Within PBEsol, vacancy-compensated Ba-doped HfO₂ in the antipolar Pbca structure, 6.25% Ba on cation sites, 3.12% V_O on O sites (in-plane cell vectors of the polar phase's (001) plane scaled by 0% biaxial strain, own orientation of lowest energy, one special quasi-random Hf₃₀Ba₂O₆₂ cell) (remark: not checked against measurements) is found to have a smallest of the three pseudocubic lattice parameters of 5.016 angstrom, a second-longest pseudocubic lattice parameter of 5.100 angstrom and a long-axis lattice parameter of the pseudocubic cell of 5.273 angstrom.